Formula, Space group, System, Theory, Remark, Result
α-cristobalite SiO2(101) with 4.9 single silanols per nm², -, "band of the antisymmetric deformation of CH3 bonded to N (8 modes per cell) at the reacting site after the step O-Mo(NMe2)3* → O-MoH(NMe2)2* + MeN=CH2 (earlier: Mo(NMe2)4 binds at O-H and loses NMe2 as HNMe2), 1.6 nm² cell", PBEsol, such values missed their lab check in r2SCAN+rVV10; the product may have lower forms, harmonic wavenumber (intensity-weighted mean) 1398 cm-1
bare Mo(110), -, "band of the Al-C stretch of CH3 bonded to Al (one mode per cell) at the reacting site after the step AlMe3 → AlMe2* + Me*, 1.1 nm² cell", r2SCAN+rVV10, such values missed their lab check in r2SCAN+rVV10; the product may have lower forms, harmonic wavenumber 640 cm-1; harmonic wavenumber with D in place of H 598 cm-1
monoclinic HfO2, P21/c, "C on O's site next to Y on Hf's site, charge +2, at a 3-fold site of O, C1 symmetry, local vibrational mode: the highest of 2, mainly a stretch of O-C", RPBE at r2SCAN's lattice, "its lab check passed, but had no case like this", harmonic wavenumber 1055 cm-1
otherwise bare Si(001)-2×1, -, "band of the Si-H stretch of SiH bonded to three Si (one mode per cell) at the reacting site before the step Br* + H* → HBr(g) (at the two atoms of one dimer (Si-Br and Si-H)), 2.4 nm² supercell", rev-vdW-DF2, -, harmonic wavenumber 2097 cm-1
a-InGaZnO₄ surface at a coverage of 6.9 OH/nm², -, "band of the O-H stretch of OH bonded to Ga (one mode per cell) at the reacting site after the step O-H* + AlMe3 → O-AlMe2* + CH4, 1.2 nm² supercell", r2SCAN+rVV10, "such values missed their lab check in r2SCAN+rVV10; one small patch, and a learned potential made the glass; the product may have lower forms", harmonic wavenumber 3800 cm-1; anharmonic wavenumber (Morse estimate) 3614 cm-1; harmonic wavenumber with D in place of H 2767 cm-1
hydroxylated α-Al₂O₃(0001) surface with 15.3 bridging OH groups per nm², -, "band of the bend of CH bonded to two C and Ru (mixed with the wag of CH2 bonded to two C; the 3rd highest in wavenumber of 7 such; one mode per cell) at the reacting site after the step Ru(chd)(CO)3 → Ru(chd)(CO)2* + CO (chd = 1,3-cyclohexadiene), 1.4 nm² supercell", r2SCAN+rVV10, such values missed their lab check in r2SCAN+rVV10; the product may have lower forms, harmonic wavenumber 1173 cm-1; harmonic wavenumber with D in place of H 845 cm-1